Compound & Space group & Case & Functional & Remark & Result \\
\hline
monoclinic ZrO2 & P21/c & Sc on Zr's site next to Si on Zr's site, charge -1 & r2SCAN & such values missed their lab check, which had only other elements & initial-state chemical shift of the zirconium 3d binding energy for one atom 3.2 Å from the centre of the defect, referenced to the perfect lattice -0.05 eV; initial-state chemical shift of the zirconium 3d binding energy for one atom 3.8 Å from the centre of the defect, referenced to the perfect lattice -0.38 eV; initial-state chemical shift of the zirconium 3d binding energy for one atom 4.3 Å from the centre of the defect, referenced to the perfect lattice -0.21 eV; initial-state chemical shift of the zirconium 3d binding energy for one atom 5.5 Å from the centre of the defect, referenced to the perfect lattice -0.36 eV \\
ZrHfO$_{4}$ & Pc & C$_\text{O}$–Ta$_\text{Hf}$ complex, polar orthorhombic phase, alternating Hf/Zr (001) layers, charge state -1, O site coordinated by 2 Hf (2.12–2.24 Å) and 2 Zr (2.15–2.26 Å) & r2SCAN & such values missed their lab check, which had only other elements & initial-state chemical shift of the zirconium 3d binding energy for one atom 2.6 Å from the centre of the defect, referenced to the perfect lattice -0.78 eV; initial-state chemical shift of the zirconium 3d binding energy for one atom 2.9 Å from the centre of the defect, referenced to the perfect lattice -0.62 eV \\